Simulation summary

crystal & symmetry & functional & shear modulus [GPa] & modulus of elasticity [GPa] \\
\hline
PdPt2Bi2 & R-3m & r2SCAN & 27 & 76 \\
Fe₃Pt₇ & No. 12 & r2SCAN & 74 & 200 \\
Nb₄VZnSb₂ & No. 140 & r2SCAN & 89 & 225 \\
Ta₄Co₄Si₇ & No. 139 & r2SCAN & 142 & 354 \\
SrLaZnRuO₆ & No. 7 & r2SCAN & 62 & 164 \\
Sr₄PtO₆ & No. 167 & r2SCAN & 55 & 140 \\
ReP₄ (rhenium tetraphosphide) & No. 2 & r2SCAN & 118 & 287 \\
Ba₃NiTa₂O₉ (barium nickel tantalate) & No. 164 & r2SCAN & 86 & 218 \\